First-principles data

1. α-Al2O3 (R-3c, No. 167), La_Al-Y_Al associate, charge -1, spin 1/2, about C1 symmetry, nucleus: Al with 6 O at 1.78 to 2.06 Å, 4.89 Å from the atom with the most spin: HSE06 (remark: the isotropic part lacks core polarization) a_iso(²⁷Al) 46.5 MHz, axial part b of the aluminum-27 hyperfine interaction (A∥ = A_iso + 2b) 1.69 MHz
2. w-AlN, C_N-O_N associate, charge -1, spin 1/2, about Cs symmetry, nucleus: Al with 4 N at 1.89 to 1.93 Å, 2.94 Å from the atom with the most spin: r2SCAN on HSE06 geometries (remark: this charge is never the stable one; the isotropic part lacks core polarization) a_iso(²⁷Al) -10.5 MHz, axial part b of the aluminum-27 hyperfine interaction (A∥ = A_iso + 2b) 3.07 MHz